Simulation summary

| crystal | case | theory | remark | initial-state O 1s core-level binding energy shift relative to the O average in the defect-free film [eV] | initial-state O 1s core-level binding energy shift relative to the same atom in the defect-free structure [eV] |
|---|---|---|---|---|---|
| a-InGaZnO4 (low density, 5.24 g/cc) | O atom (bonded to 2 Ga and 1 Zn; 3.52 Å from the defect) at an O vacancy holding one H (charge -1; as H on metal; the missing O was bonded to 1 In and 2 Zn; nearest metals Zn at 1.9 Å, In at 2.4 Å, Zn at 2.8 Å, Ga at 3.2 Å and Ga at 3.4 Å) | DFT (r2SCAN) | not checked against measurements; a learned potential made the glass; metals trap two of the electrons, and in HSE06 such forms are almost never as stable as charge +1; without the cell's charged background, about 0.2 eV higher per unit of positive charge; with the core hole its sign may differ | -0.48 | -0.50 |